Simulation summary

formula	space group	theory	remark	net magnetic moment [μB/atom]
CoHf2Si2	C2/m, monoclinic	r²SCAN	-	0.00
InPd3Zr8	P4/mmm, tetragonal	r²SCAN	-	0.00
In2Cu4Sr	I4/mcm, tetragonal	r²SCAN	-	0.00
Ag2BaGeTe4	I222, orthorhombic	r²SCAN	-	0.00
BaMnB2O5	P21/c	r²SCAN	-	0.00
Ga2Cu2Pa	I4/mmm, tetragonal	r²SCAN	-	0.00
alpha-ScO(OH)	Pnma	r2SCAN+rVV10	-	0.00
Bi8Ni8HfPr7	F-43m, cubic	HSE	4f moments left out	0.00
NiMoP	Pnma, orthorhombic	r²SCAN	-	0.00
Ti3B2	P4/mbm, tetragonal	r²SCAN	-	0.00
RhGeTe4	P2/m, monoclinic	r2SCAN+rVV10	-	0.00
Mo4Ti3RhCu24Se32	I-42m, tetragonal	r²SCAN	the magnetic order is undecided	0.02
Ir2Pd	Immm	r²SCAN	-	0.00
CuBa2O2Cl2	I4/mmm, tetragonal	r2SCAN+rVV10	-	0.00
Ag7In(P2O7)4	C2	r²SCAN	the magnetic order is undecided	0.00
Hg2Ag	I4/mcm, tetragonal	r2SCAN+rVV10	-	0.00
GaCdSbTe	Pmn21, orthorhombic	HSE06+D3	-	0.00
Sc16Ge15O56C	R-3m, rhombohedral	r²SCAN	-	0.00
Al5Ag5Ba2	Cmmm, orthorhombic	r²SCAN	-	0.00
InZn2PN4	Pmn21, orthorhombic	r2SCAN+rVV10	-	0.00
Mo3Se4	P63/m, hexagonal	r2SCAN+rVV10	the magnetic order is undecided	0.07
AuCd11Hg12O24	C2/m, monoclinic	r²SCAN	the magnetic order is undecided	0.02
Bi16Zr7GeO40	Cm	r2SCANh	-	0.00
La5CuBi3	P63/mcm	r2SCAN+rVV10	-	0.28
V3MgO6	P1, triclinic	r2SCAN+U	-	0.50
Ir2Y5O12	C2/m, monoclinic	r²SCAN	-	0.00
Sr2ZrN2	P-3m1	r2SCAN+rVV10	-	0.00
CrHf24Ge15	Imm2, orthorhombic	r²SCAN	-	0.06
Ga2ZnGeO6	R3, rhombohedral	r²SCAN	-	0.00
B2 ZnY	-	r²SCAN	-	0.00
Ti2SbSe6	C2/m	rev-vdW-DF2	-	0.00
Ag8Al7NbO16	P-3m1	r²SCAN	the magnetic order is undecided	0.04